Calculations on AgCsKSb in #11 with DFT (PBEsol) yield a calculated maximum gap around the Fermi energy of 1.021 eV and a calculated energy gap between occupied and unoccupied states of 1.021 eV. Calculations on the (010) AgPdS4 surface in #13 (film thickness 7.7 Å) with HISS yield a calculated band gap of 0.00 eV.